First-principles data

Task: estimate the BEEF-vdW result for HfCoNiIn (F-43m).
Answer: near-Fermi-level density of states (DOS, window half-width ≈ 0.4 eV) 0.766 states/eV per atom, near-EF spin polarization -13.59 % and maximum site-projected spin moment 0.740 Bohr magnetons

Task: estimate the HSE06 result for Zn substituting for Mg in Ba3MgO (Pm-3m) (1 out of 8).
Answer: near-Fermi-level density of states (DOS, window half-width ≈ 0.4 eV) 0.759 states/eV per atom

Q: What does TM give for Cs3RbTe2Cl8Br4 (P-4m2) (remark: doubtful: it includes the strain energy of another functional's geometry)?
A: The Cs2TeCl4Br2–Rb2TeCl4Br2 mixing energy (I4/mmm endmembers as reference) is 0.832 meV per atom.

Q: What does r²SCAN give for a (010) slab of Ge2Bi2Se5 (Cm) (film 5.7 angstroms in thickness)?
A: The mean nearest-neighbour (NN) spacing is 2.582 Å, the slab thickness between the outermost nuclei is 3.040 Å and the shortest interatomic distance is 2.509 Å.

Q: What does HSE06 give for a (10-10) slab of TaMoAs2 (P-3m1) (film 8.6 angstroms in thickness)?
A: The near-Fermi-level density of states (DOS, window half-width ≈ 0.2 eV) is 0.588 states/eV per atom.

Task: estimate the sX-LDA result for a (11-20) slab of CsHSe (R3m) (film 16.8 angstroms in thickness).
Answer: electron affinity χ 1.77 eV

Task: estimate the r²SCAN result for Cu3VSe2Te2 (Cmm2).
Answer: a 8.005 Å, cell parameter along the b axis 8.269 Å and unit-cell parameter c 5.733 Å

Q: What does HISS give for NaInSi2O6 pyroxene?
A: The calculated direct band gap is 6.836 eV.